[LDA] V6BiSb3 (R3m) (remark: doubtful: the cell and its end members may not have kept one structure): enthalpy of mixing ΔH_mix from the R-3m end members V3Sb2 and V3Bi2 = 16.31 meV atom⁻¹